First-principles data

CsCdInP2 (space group C2/m), Se dopant on a P site (3-fold site), 1 in 12 by PBEsol+D3(BJ) (remark: doubtful: it includes the strain energy of another functional's geometry) => substitution energy -0.77 eV
K4Ta3NbO12 (space group R-3m), Sr substituting for K (site 1 of 2), 1 in 8 by MACE-MPA-0 (machine-learned potential) => substitution energy -2.58 eV
Ta2NbIn2S6 (space group C2), Cl substituting for S, 1 in 18 by HSE06 (remark: doubtful: it includes the strain energy of another functional's geometry) => substitution energy -0.01 eV
PtAu2 (space group I4/mmm), Ni substituting for Pt, 1 in 9 by r2SCAN+rVV10 => substitution energy 0.26 eV
Ti3Sn (space group Pm-3m), Mg dopant on a Ti site, 1 in 24 by PET-OMat-S (machine-learned potential) => substitution energy 0.48 eV
SiO2 (space group I-42d), Mg dopant on a Si site, 1 in 16 by PBEsol => substitution energy 7.13 eV
fluorite-type AuAl2, Ni dopant on an Au site, 1 in 8 by vdW-DF-C09 (remark: doubtful: it includes the strain energy of another functional's geometry) => substitution energy -0.21 eV
MgTaNi2 (space group P4/mmm), Zr dopant on a Ta site, 1 in 8 by r2SCAN => substitution energy -0.27 eV
IrPd5 (space group P-6m2), Ag dopant on a Pd site (site 2 of 3), 1 in 45 by r2SCAN => substitution energy -0.11 eV
V2GaC (space group P63/mmc), Se substituting for C, 1 in 8 by PBEsol => substitution energy 3.84 eV
Nb5Te4 (space group I4/m), I substituting for Te, 1 in 12 by r2SCAN+SOC (remark: doubtful: it includes the strain energy of another functional's geometry) => substitution energy 0.32 eV
Y2RuAgC (space group P4/mmm), Zr dopant on an Y site, 1 in 12 by r2SCAN => substitution energy 0.35 eV
ScZrP2 (space group P4/mmm), Sb substituting for P (next to 2 Sc and 4 Zr), 1 in 16 by PBEsol => substitution energy 1.99 eV
ZrMoZn4 (space group F-43m), Mn dopant on a Mo site, 1 in 4 by PBEsol => substitution energy 0.29 eV
NaHF2 (space group Pnnm), Mg dopant on a Na site, 1 in 8 by PBEsol => substitution energy 1.54 eV
Pd9CuBi2 (space group P4/mmm), Sb dopant on a Bi site, 1 in 4 by HSE06 => substitution energy -0.55 eV
MgIr2Sn2 (space group P2/c), Sb substituting for Sn (4-fold site), 1 in 12 by r2SCAN+SOC => substitution energy 0.16 eV
Sc4GeAsTe2 (space group P2/m), Sn dopant on an As site, 1 in 4 by r2SCAN => substitution energy 2.19 eV
Sc3Zn2Ga (space group P-3m1), Zr dopant on a Sc site (8-fold site), 1 in 18 by r2SCAN+D3(BJ) => substitution energy 0.27 eV
Ti4CuAl5 (space group P3m1), Zn dopant on an Al site (site 4 of 5), 1 in 20 by r2SCAN => substitution energy 0.49 eV
ScSiGeTaO8 (space group I-4m2), Zr dopant on a Ta site, 1 in 4 by r2SCAN => substitution energy 0.50 eV
InSbF6 (space group C2/m), Ti dopant on an In site, 1 in 4 by r2SCAN+rVV10 (remark: doubtful: the cells may differ in a second way, such as a distortion that only some of them made, so their differences needn't come from the stated change) => substitution energy -3.69 eV
1T-VSe2 (space group P-3m1), Sn substituting for V, 1 in 9 by LAK (remark: not the ground state; doubtful: it includes the strain energy of another functional's geometry) => substitution energy 3.84 eV
alpha-TeO2 (space group P41212), H substituting for O, 1 in 16 by HSE06 => substitution energy 3.37 eV